Ni4AlSi3 (R3); PBEsol; formation energy from the elements -0.58 eV per atom
tetragonal ordered InSb0.5P0.5 (I-42d); r²SCAN+rVV10; formation energy from the elements -0.25 eV per atom
tetragonal Gd2EuS4 (I-42d); r2SCAN; formation energy from the elements -2.38 eV per atom
orthorhombic Ga2Au3Pt (Cmc2_1); r2SCAN; formation energy from the elements -0.26 eV per atom
monazite-type YPO4; r2SCAN; formation energy from the elements -3.27 eV per atom
Na2HgGeTe4 (I-42m); HSEsol; formation energy from the elements -0.50 eV per atom
orthorhombic Cr2Nb4Si5 (Ibam); PBEsol; formation energy from the elements -0.60 eV per atom
Cs2PaF6 (P-3m1); r²SCAN+rVV10; formation energy from the elements -3.72 eV per atom
orthorhombic GaMn5 (Cmmm); r2SCAN; formation energy from the elements -0.10 eV per atom
CuAgZn2 (P4/mmm); r2SCAN; formation energy from the elements -0.07 eV per atom
orthorhombic FeB2 (Pnma); r2SCAN; formation energy from the elements -0.14 eV per atom
trigonal Bi2AuNi (P-3m1); r2SCAN; formation energy from the elements -0.01 eV per atom